Simulation summary

Within DFT-r2SCAN, CsTaOBr3Cl [P1] is found to have a ΔHf of -1.95 eV per atom.
Al3P2As [P3m1] was studied in DFT-r2SCAN, where its ΔHf equals -0.70 eV per atom.
AlCuIrHf [F-43m] was studied in MACE-MPA-0 (machine-learned potential), where its ΔHf equals -0.66 eV per atom.
Within DFT-HSE06, CoCsS2 [Immm] is found to have a ΔHf of -0.86 eV per atom.
Within DFT-r2SCAN, WCa2SeO8 [I-4] is found to have a ΔHf of -2.36 eV per atom.
Cs3KLi2P2 [Pm] was studied in PET-OMat-S+D3(BJ) (machine-learned potential), where its ΔHf equals -0.38 eV per atom.
Within DFT-HSE06, Cu3PtCa2 [R-3m] is found to have a ΔHf of -0.40 eV per atom.
Sr6SeSTe4 [C2/m] was studied in DFT (LDA) (remark: doubtful: it includes the strain energy of another functional's geometry), where its ΔHf equals -1.87 eV per atom.